ordered Cu4Sn0.5Ge0.5 [P422]
functional: r2SCAN meta-GGA
remark: doubtful: the cell and its end members may not have kept one structure
mixing energy relative to Cu4Ge and Cu4Sn in the P4/nbm structure: 18.71 meV atom⁻¹